* bare bixbyite In2O3(111), etch step *In + *OH + HCl(g) → *In-Cl + H2O(g) (HCl turning OH into H2O; once the site has reacted with 1 HCl), 1.78 nm² cell: r2SCAN+rVV10 length of the newly formed In–Cl bond in the product 2.73 Å